Calculated properties

La2RuRh3As4 (001) surface in P-4m2, terminated by half a plane of La, with Rh beneath and, on the other side, terminated by half a plane of La, with As beneath / r2SCAN / surface energy averaged over both terminations 1.45 J/m2 / mean tensile surface stress τ (in-plane average) 0.6 N/m
Sc5Ag4Zn (001) surface in P4/mmm, Sc-terminated, with Zn beneath and, on the other side, Ag-terminated, with Sc, Ag, Sc, Ag, Sc and Ag beneath / r2SCAN / surface energy averaged over both terminations 1.40 J/m2 / mean tensile surface stress τ (in-plane average) 1.5 N/m
α-Si3N4 (10-10) surface, terminated by 2 Si, with N beneath and, on the other side, Si-terminated, with Si and 2 N beneath / r2SCAN / surface energy averaged over both terminations 2.86 J/m2 / mean tensile surface stress τ (in-plane average) -1.6 N/m [lab value: Si3N4 (phase not stated): mean surface energy 1.8 J/m² (clean powder)]
Ba2SrB18 in P4/mmm, (100) surface, ending in Ba2Sr over 3 B and, on the other side, ending in 3 B over 12 B / r2SCAN / surface energy averaged over both terminations 2.25 J/m2 / mean tensile surface stress τ (in-plane average) -0.8 N/m
Sc8Te3 (001) surface in C2/m, terminated by 2 Sc, with Te beneath and, on the other side, Te-terminated, with Sc and ScTe beneath / r2SCAN / surface energy averaged over both terminations 0.94 J/m2 / mean tensile surface stress τ (in-plane average) 0.3 N/m
CdGaSbSe in R3m, (10-11) surface, ending in Cd over Sb and, on the other side, ending in Se over Ga / r2SCAN+rVV10 / surface energy averaged over both terminations 0.75 J/m2 / mean tensile surface stress τ (in-plane average) 0.1 N/m
AuTe2F (20-1) surface in Cm, Te-terminated, with Au beneath and, on the other side, F-terminated, with Te beneath / r2SCAN+rVV10 / surface energy averaged over both terminations 0.67 J/m2 / mean tensile surface stress τ (in-plane average) 0.1 N/m
CuAlTeO6 (101) surface in P42nm, O-terminated, with Al beneath and, on the other side, O-terminated, with Cu, O, O and Te beneath / r2SCAN / surface energy averaged over both terminations 1.33 J/m2 / onset of empty surface states below the bulk CB edge 0.46 eV / mean tensile surface stress τ (in-plane average) -0.8 N/m
ordered MgTe0.75Se0.25 (001) surface in P-4m2, terminated by half a plane of Mg, with Se beneath and, on the other side, terminated by half a plane of Mg, with Te, Mg, Te, Mg and Te beneath / r2SCAN+rVV10 / surface energy averaged over both terminations 0.71 J/m2 / occupied surface-state level above the bulk VBM 1.03 eV / mean tensile surface stress τ (in-plane average) -0.9 N/m
TiNbFe4 (100) surface in F-43m, terminated by half a plane of Ti, with 2 Fe beneath / r2SCAN / surface energy averaged over both terminations 2.71 J/m2 / mean tensile surface stress τ (in-plane average) 1.4 N/m
YRhPtSi2 (001) surface in P4/nmm, Si-terminated, with 2 Rh beneath and, on the other side, Y-terminated, with Pt beneath / r2SCAN / surface energy averaged over both terminations 1.74 J/m2 / mean tensile surface stress τ (in-plane average) 0.2 N/m
Ga2Al3O8 in C2/m, (001) surface, ending in Al over Ga and, on the other side, ending in Ga over 4 O / r2SCAN / surface energy averaged over both terminations 1.22 J/m2 / mean tensile surface stress τ (in-plane average) -2.4 N/m
Cu2ZnGeTe4 in I-4, (112) surface, ending in 4 Te over Cu2ZnGe and, on the other side, ending in Cu2ZnGe over 4 Te / r2SCAN+rVV10 / surface energy averaged over both terminations 0.52 J/m2 / mean tensile surface stress τ (in-plane average) 0.4 N/m
YScPt2Ga4 (100) surface in Amm2, Ga-terminated, with ScPt beneath and, on the other side, Ga-terminated, with YPt beneath / r2SCAN / surface energy averaged over both terminations 1.57 J/m2 / mean tensile surface stress τ (in-plane average) 1.7 N/m
SrLa3Te4 in Cmmm, (110) surface, ending in SrLa over 2 Te and, on the other side, ending in 2 Te over 2 La / r2SCAN+rVV10 / surface energy averaged over both terminations 1.06 J/m2 / mean tensile surface stress τ (in-plane average) 0.1 N/m
ordered CdTe0.5Se0.5 (10-10) surface in P3m1, CdTe-terminated, with CdSe beneath and, on the other side, CdSe-terminated, with CdTe beneath / r2SCAN+rVV10 / surface energy averaged over both terminations 0.34 J/m2 / mean tensile surface stress τ (in-plane average) 0.2 N/m